According to r2SCAN, Zr4CoPt (P4/mcc) has a total magnetic moment per atom of 0.00 μB per atom.
At the r2SCAN level, monoclinic LaBaN₄ (No. 5) shows a bare intraband plasma frequency ħω_p of 4.61 eV, a lowest unscreened intraband plasma energy over electric-field directions of 2.49 eV, a first (lowest) plasmon energy of 2.84 eV, an optical transparency window width ΔE above the plasmon of 0.00 eV, a Q_LSP (−ε′/ε″) at 633 nm of 2.2 and a fraction of incident sunlight absorbed by an opaque specimen of 39 %.